DFT results

The (121) surface of Ca3GeO (Pnma) (ending in 4 Ca over Ca, from the bulk band edges) was studied in r²SCAN (remark: The ionisation energy lies outside the usual range, so it may be wrong), where its E_vac − E_CBM equals 1.26 eV.